Compound & Space group & Case & Method & Migration barrier for interstitial H in all three directions, by HSE06 [eV] \\
\hline
DyPaO4 & P4/mmm, tetragonal & - & a search for hops corrected in HSE06 (with a learned potential, which alone relaxed some or all structures) & 0.64 \\
Nd3Fe5O12 & Ia-3d & ion: H, by: interstitial, directions: 3 & a search for hops corrected in HSE06 (with a learned potential, which alone relaxed some or all structures) & 0.46 \\